Computed values

Al<sub>4</sub>Cr [I4/m] / r2SCAN meta-GGA / density of states at the Fermi energy 0.44 per eV per atom
AuVI6 [C2/m] / r2SCAN+U+rVV10 / density of states at the Fermi energy 0.43 per eV per atom